Formula & Symmetry & Case & Theory & Remark & Result \\
\hline
W & Im-3m & - & rSCAN & doubtful & density of states N(E) averaged over approximately E_F ± 0.2 eV 0.406 states/eV per atom \\
Sr2Cu3O5 & Immm & - & DFT (PBEsol) & - & density of states N(E) averaged over approximately E_F ± 0.2 eV 0.486 states/eV per atom \\
ZrTiGe2 & Pmmn & - & optB88-vdW & - & density of states N(E) averaged over approximately E_F ± 0.2 eV 0.421 states/eV per atom \\
VSnSe4 & P-3m1 & - & r2SCAN+rVV10 & - & density of states N(E) averaged over approximately E_F ± 0.2 eV 0.440 states/eV per atom; spin polarization around the Fermi energy 71.27 %; maximum site-projected spin moment 1.526 Bohr magnetons \\
SnSiGe2 & R3m & +1.6% biaxial strain parallel to (0001) & DFT (PBEsol) & - & density of states N(E) averaged over approximately E_F ± 0.2 eV 0.053 states/eV per atom \\
LuCd3 & Fm-3m & at 3 GPa & r2SCAN meta-GGA & - & density of states N(E) averaged over approximately E_F ± 0.2 eV 0.294 states/eV per atom; average band velocity magnitude at E_F 9.362 10⁵ m/s \\
Sn5Ge3 & Cm & uniaxial [010] strain of +1% & DFT (PBEsol) & - & density of states N(E) averaged over approximately E_F ± 0.2 eV 0.086 states/eV per atom; strain energy per atom 0.586 meV atom⁻¹; applied uniaxial stress (σ > 0 for tension) 0.707 GPa \\
MgSnGe2Sb4 & Cm & - & r2SCAN meta-GGA & - & density of states N(E) averaged over approximately E_F ± 0.2 eV 0.374 states/eV per atom \\
Na2ZrWS4 & P-6m2 & +0.5% biaxial strain parallel to (11-20) & DFT (PBE) & - & density of states N(E) averaged over approximately E_F ± 0.2 eV 0.727 states/eV per atom; strain energy per atom 0.101 meV atom⁻¹; mean in-plane stress σ_∥ (positive = tensile) 0.335 GPa \\
TaVN2 & Imm2 & - & r2SCAN meta-GGA & - & density of states N(E) averaged over approximately E_F ± 0.2 eV 0.066 states/eV per atom \\
Pd3PtGe2Si2 & Pm & - & DFT (PBE) & - & density of states N(E) averaged over approximately E_F ± 0.2 eV 0.278 states/eV per atom \\
AlGaCuS4 & - & freestanding sheet & DFT (PBEsol) & - & density of states N(E) averaged over approximately E_F ± 0.2 eV 0.328 states/eV per atom \\
CrMoC2 & R-3m & external pressure of 9 GPa & DFT (PBE) & - & density of states N(E) averaged over approximately E_F ± 0.2 eV 0.516 states/eV per atom; average band velocity magnitude at E_F 3.744 10⁵ m/s; spin polarization around the Fermi energy 27.94 %; maximum site-projected spin moment 1.750 Bohr magnetons \\
Ti3Zn & Pmm2 & - & LDA (VWN) & - & density of states N(E) averaged over approximately E_F ± 0.2 eV 1.063 states/eV per atom; average band velocity magnitude at E_F 1.533 10⁵ m/s \\
Ti4SSe7 & - & sheet & DFT (PBE) & doubtful & density of states N(E) averaged over approximately E_F ± 0.2 eV 0.197 states/eV per atom \\
InCu3O2 & R-3m & - & TPSS & - & density of states N(E) averaged over approximately E_F ± 0.2 eV 0.086 states/eV per atom \\